DFT results

Calculations on Nb3MoPdHg3C2 (P-3m1) with r2SCAN yield a magnetic moment of 0.00 μB per atom.
With r2SCAN, we obtain for eta-carbide W6Fe6C a magnetic moment of 1.08 μB per atom.
With r2SCAN, we obtain for Na3Ir4O12 (P1, No. 1) a magnetic moment of 0.00 μB per atom.
With r2SCAN, we obtain for Ti2TaPbC2Sb (P21/m, No. 11) a magnetic moment of 0.00 μB per atom.